First-principles data

Compound, Space group, Case, Functional, Result
Rh₂CuAl, "P4/mmm, tetragonal", -, r²SCAN, electronic density of states near the Fermi level (within about 0.2 eV) 0.958 states/eV per atom; avg. Fermi velocity v_F 2.966 10⁵ m/s; polarization-averaged intraband plasma energy 4.850 eV; free-carrier plasma energy in the ab plane 4.619 eV; unscreened plasma frequency along c 5.282 eV; orientation-averaged ρλ product 8.207 10⁻¹⁶ Ω m²
GeSiC, Imm2, +1.5% uniaxial strain along [100], r²SCAN, longest C bond length in the first coordination shell 2.045 Å; mean lateral strain ε_lat -0.260 %